Simulation summary

With revPBE, we obtain for the (11-20) surface of NbTaC2 (P-6m2, hexagonal) (d_slab = 3.7 Å) (remark: doubtful: it includes the strain energy of another functional's geometry) a γ_surf of 1.9 J/m².
With PW91, we obtain for Na4Sb4Se7S (R3m, rhombohedral) (remark: doubtful) a m_h* (harmonic average over directions) of 0.626 m₀.
Calculations on P substituting for O (4-fold site) in SrNbO3 (C2/m) (1 in 18) with rev-vdW-DF2 yield a density of electronic states g(E) within roughly 0.4 eV on either side of the Fermi level of 0.241 states/eV per atom.
With PBE, we obtain for Ge7Si (P3m1) a unit-cell edge length a of 4.040 Å and a cell length c of 13.27 Å.
Calculations on the (010) surface of gamma-YPS (P2_1/c, monoclinic) (d_slab = 10.8 Å) with rev-vdW-DF2 yield a computed VBM–CBM gap of 4.0 eV.
With PET-OMat-S (machine-learned potential), we obtain for SnPbRbCsCl6 (P2/m, monoclinic) a shear modulus (VRH average) of 8.42 GPa, a VRH Young's modulus of 22.29 GPa and an ω_max(Γ) of the simulation cell of 223.0 1/cm.
With LDA, we obtain for the (0001) surface of Al3Cu2 (P-3m1, trigonal) (d_slab = 10.0 Å) a WF of 4.4 eV.
With PBEsol, we obtain for Ti2NiCoCa6O12 (R32, rhombohedral) a total magnetic moment per atom of 0.2 μB per atom.
With HSE06@PBE, we obtain for Sn3GeSi2N8 (Pm, monoclinic) a computed VBM–CBM gap of 2.3 eV.
Calculations on a neutral tungsten-site vacancy (site 1 of 2) in a sheet of MoW2S6 (supercell of 27 atoms) with LDA (remark: doubtful: the moment doesn't fit the electron count, so bands are partly filled on this k-mesh) yield a total spin moment per cell of 1.843 μ_B and a largest local spin magnetic moment μ_spin of 0.148 μ_B.
With PBE+D3(BJ), we obtain for InGa3Se3S (P3m1) (under +2% of biaxial strain in the (0001) plane (on the ordered crystal's own axes)) a unit-cell edge length a of 3.863 Å and a cell length c of 15.79 Å.
With PET-OMAD-S+D3(BJ) (machine-learned potential), we obtain for a titanium substitutional on tin in anatase-type tin(IV) oxide (1 in every 10 substituted) a substitutional energy of -3.8 eV.
With LAK, we obtain for a silicon substitutional on aluminum (next to 4 Ag and 8 Al) in Al3Ag (P4/mmm, tetragonal) (16.7% Si-doped, under -1% (001) epitaxial strain) a density of electronic states g(E) within roughly 0.4 eV on either side of the Fermi level of 0.323 states/eV per atom.
With r2SCAN, we obtain for Pb2SnSeTe2 (Imm2) an E_f of -0.5 eV atom⁻¹.
With MACE-MPA-0 (machine-learned potential), we obtain for a neutral oxygen-site vacancy (2-fold site) in tetragonal perovskite barium metatitanate (40 atoms per supercell, pure elements as reference) a defect formation enthalpy ΔH_f of 4.5 eV.
With PBEsol, we obtain for V2MnCo (P4/mmm) a bulk elastic modulus of 235 GPa.